r2SCAN predicts that Zn interstitial in a-SrTiO3 (net charge +2, mean of per-cell minimum-energy sites) (remark: this method missed its lab check; a learned potential made the glass) has a nearest-neighbour distance from Zn of 1.94 Å.
HISS gives near-interface oxygen vacancy in a-ZrO2/a-Al2O3 (0.6 Å into the amorphous ZrO2 from interface 1, total charge 0, reaction: the O vacancy + H2 → 2 H on its cations) (remark: one path at one site in one model; the H2 is bound to the site; an end point may not be fully relaxed; more than one step, with one saddle converged; not checked against measurements) an activation energy of the reverse reaction of 1.31 eV.
r2SCAN on r2SCAN+rVV10 geometries gives a surface O atom (bonded to 2 Zr, and to Zr of the adsorbate; 0.3 Å below the adsorbate-free surface's top heavy atom) beside the adsorbed product of the step O-H* + O-Zr(C5H5)(NMe2)2* → (O)2Zr(C5H5)(NMe2)* + HNMe2 (earlier: ZrCp(NMe2)3 binds at O-H and loses NMe2 as HNMe2) on hydroxylated monoclinic ZrO2(-111) surface (4.5 bridging OH/nm²) (surface coverage 0.75 nm⁻²) (remark: the product may have lower forms) a net Bader charge of the oxygen atom in the ground state of -1.29 e and a Q_Bader of O (final state, incl. core-hole charge) of -0.80 e.
r2SCAN-D4//ωB97X-D3(BJ) predicts that the gas-phase oxidative addition Mo(EtCp)2 + H2 → MoH2(EtCp)2 (remark: the same calculation in ωB97M-V missed its lab check on transition metals' reaction enthalpies) has a H(products) − H(reactants) at 298 K of -117.9 kJ/mol.